barium hexaboride (Pm-3m), +3% (111) biaxial strain, out-of-plane dimension fixed by AM05 => lowest optical phonon at the zone centre (negative if imaginary) 149.5 cm⁻¹
GaB<sub>4</sub>P<sub>5</sub> (Cm) by GFN1-xTB (tight binding) => lowest optical phonon at the zone centre (negative if imaginary) 73.12 cm⁻¹
palladium(II) fluoride (P4<sub>2</sub>/mnm), lattice fixed to that of CoF<sub>2</sub> by PBEsol => lowest optical phonon at the zone centre (negative if imaginary) -149.7 cm⁻¹
InAl<sub>2</sub>As<sub>3</sub> (P3m1) by PBE+D3(BJ) => lowest optical phonon at the zone centre (negative if imaginary) 43.95 cm⁻¹